## amorphous SiO2 with 4.1 OH per nm², band of the antisymmetric C-H stretch of CH2 bonded to C and Si (mixed with the antisymmetric C-H stretch of CH2 bonded to two C; one mode per cell) at the reacting site after the step O-H* + Si(nPr)Cl3 → O-Si(nPr)Cl2* + HCl, 1.5 nm² cell
r²SCAN+rVV10 results
remark: one small patch, and a learned potential made the glass; the product may have lower forms
mean bond distance of the stretching bonds: 1.097 Å
longitudinal Cartesian force constant between the bonded atoms: 29.1 eV/Å²
weight of the assigned motion in the band: 68 %

## amorphous phase of InGaZnO₄ (3 K/ps quench), O atom (bonded to 2 In, 1 Ga and 1 Zn; to 1 In, 1 Ga and 1 Zn without the defect; 3.27 Å from the defect) at interstitial H (charge +1; as a hydroxyl; nearest metals Zn at 2.4 Å, In at 2.7 Å, Zn at 2.9 Å, Ga at 3.0 Å and Zn at 3.0 Å)
DFT (r2SCAN) results
remark: such values missed their lab check; a learned potential made the glass; includes a lasting rearrangement of the glass
¹⁷O quadrupole coupling C_Q (eQV_zz/h): 3.80 MHz
electric field gradient asymmetry parameter: 0.82

## reaction Ru(chd)* → Ru(cyclo[CH2CHCHCHCHCH])* + H* on Ru(10-11), chd: 1,3-cyclohexadiene
optB88-vdW//rev-vdW-DF2 results
remark: the same calculation in rev-vdW-DF2 missed its lab check; the barrier may be too low, as DFT didn't follow the whole path
energy barrier for the surface reaction from the adsorbed initial state: 0.62 eV

## hydroxyl-covered monoclinic HfO₂(001) with a bridging OH density of 7.6 × 10¹⁴ cm⁻², surface O atom (bonded to H and 2 Hf, and to Hf of the adsorbate; level with the adsorbate-free surface's top heavy atom) beside the adsorbed product of the step O-H* + Hf(NEtMe)4 → O-Hf(NEtMe)3* + HNEtMe, θ = 0.95 nm⁻²
HSE06 ΔSCF on r²SCAN+rVV10 geometries results
remark: its lab check passed, but had no case like this; the product may have lower forms
O 1s BE (vs. E_vac of the adsorbate-free surface, one-point calibration to experiment): 537.29 eV
O 1s core-level shift with respect to the substrate line: 1.98 eV